compound	symmetry	method	energy separation ΔE to the next valence band [eV]
orthorhombic Cs2RbCdF5	Immm, no. 71	DFT (r2SCAN)	0.08
trigonal NaMgGaF6	P-31c, no. 163	DFT (r2SCAN)	0.00
Sr2Ga2O5	Pbca	DFT (r2SCAN)	0.00
triclinic C15H16ClNO2S	P-1, no. 2	r²SCAN+rVV10	0.00
cubic LiLaPdSn	F-43m, no. 216	DFT (r2SCAN)	0.02
monoclinic gallium trichloride	C2/m, no. 12	r²SCAN+rVV10	0.01
BiZn2ScO6	R3	DFT (r2SCAN)	0.00
monoclinic Cs3YAc2S6	C2/m, no. 12	r²SCAN+rVV10	0.00
triclinic RuGe4P4	P1, no. 1	DFT (r2SCAN)	0.26
triclinic NaNpTe2O8	P-1, no. 2	DFT (r2SCAN)	0.49
rhombohedral Ca2LaPaO6	R3, no. 146	DFT (r2SCAN)	0.03
tetragonal RbKCu4P2	I-4m2, no. 119	r²SCAN+rVV10	0.00
SrAg2GeF8	P2/m	DFT (r2SCAN)	0.19
orthorhombic K2BaPbBi2	Pmc2_1, no. 26	r²SCAN+rVV10	0.37
Fr3La(AsO4)2	P-3m1	DFT (r2SCAN)	0.00
tetragonal Sn2GeSi	I-42d, no. 122	DFT (r2SCAN)	0.00
tetragonal Cs2AgPdBr5	P4/mmm, no. 123	r²SCAN+rVV10	0.44
Rb2Tl3NpS6	C2/m	r²SCAN+rVV10	0.05
Cs3KTe2O8	P-3m1	DFT (r2SCAN)	0.00
hexagonal NaNbS2	P6_3/mmc, no. 194	DFT (r2SCAN)	0.59
monoclinic Ba4Mg(CN2)4F2	P2_1/c, no. 14	DFT (r2SCAN)	0.03
K5Zr2F13	C2/m	DFT (r2SCAN)	0.00
CaP7	P21/c	DFT (r2SCAN)	0.00
monoclinic C10H17NO6	P2_1, no. 4	r²SCAN+rVV10	0.00
C13H17ClN4O3	P-1	r²SCAN+rVV10	0.01
Ca6TiO8	Fm-3m	DFT (r2SCAN)	0.00
orthorhombic Pb(HF2)2	Fddd, no. 70	DFT (r2SCAN)	0.93
triclinic C15H8ClFO2	P-1, no. 2	r²SCAN+rVV10	0.13
orthorhombic KLiO	Cmce, no. 64	DFT (r2SCAN)	0.00
triclinic C11H11F5O3S	P-1, no. 2	r²SCAN+rVV10	0.29
rhombohedral Cd2TeSe	R3m, no. 160	r²SCAN+rVV10	0.00
tetragonal CsSrP	P4/nmm, no. 129	r²SCAN+rVV10	0.00